Computed values

Rb<sub>2</sub>MgH<sub>2</sub>F<sub>2</sub> (I4/mmm) by r2SCAN shifted to the HSE06 gap => n(0) 1.57, high-frequency relative permittivity 2.48, refractive index at a wavelength of 589 nm 1.59, birefringence in the long-wavelength limit 0.036, birefringence value (Δn) at λ = 589 nm 0.041, V-number 42
Ti<sub>8</sub>CuSb<sub>2</sub> (C2/m) by r2SCAN meta-GGA => N(E<sub>F</sub>) with SOC 0.77 per eV per atom
MnIrO<sub>4</sub> (I4<sub>1</sub>md) by HSE06 hybrid DFT => calculated band gap E<sub>g</sub> 0.0 eV
AuCr<sub>4</sub>S<sub>8</sub> (F-43m) by r2SCAN meta-GGA => Fermi-level DOS projected onto Au 5d orbitals (per eV per Au atom) 0.56, Fermi-level DOS projected onto Cr 3d orbitals (per eV per Cr atom) 0.44, Fermi-level DOS projected onto S 3p orbitals (per eV per S atom) 0.40